formula & symmetry & case & functional & lowest optical phonon at the zone centre (negative if imaginary) [cm⁻¹] \\
\hline
CMo$_2$N$_2$Ta & P$\bar{6}$m2, no. 187 & - & GGA-PBEsol & 140.8 \\
L12 Ir$_3$Pa & - & - & optB86b-vdW & 127.2 \\
YIn3Si2 & P6/mmm & - & PET-OMat-S (machine-learned potential) & -45.68 \\
WMoSe3Te & P3m1 & -2.25% uniaxial strain along [1-100] & PET-OMat-S+D3(BJ) (machine-learned potential) & 23.80 \\
ordered WTe$_{0.5}$Se$_{1.5}$ & - & atomically thin sheet & GGA-PBEsol & 88.78 \\
Ta2CoCu & P4/mmm & - & PET-OMat-S (machine-learned potential) & 92.10 \\
WHf2SiO8 & Pm & - & PET-OMat-S (machine-learned potential) & -167.3 \\
In3Ga4P7 & R3m & - & PET-OMat-S (machine-learned potential) & 34.77 \\
ordered Mg$_{0.5}$Zn$_{0.5}$SiO$_3$ & R3, no. 146 & - & SevenNet-l3i5 (machine-learned potential) & 152.5 \\
Ru$_2$Si$_2$Y & I4/mmm, no. 139 & external pressure of 12 GPa & GGA-PBEsol & 163.2 \\
2H-molybdenum ditelluride & P6$_3$/mmc, no. 194 & +3.6% strain along [1$\bar{1}$00], no Poisson relaxation & rVV10 & 20.27 \\
AlCTi$_2$ MAX phase & P6$_3$/mmc, no. 194 & external pressure of 6 GPa & PET-OMat-S (machine-learned potential) & 97.93 \\